* monoclinic ZrO$_2$ (space group P2$_1$/c), point defect C$_{\mathrm{O}}$, -2 charged defect at the triply coordinated oxygen position: HSE on-site force constant of C (softest direction) 4.0 eV/Å², on-site force constant of C (intermediate direction) 20.8 eV/Å², on-site force constant of C (stiffest direction) 37.2 eV/Å²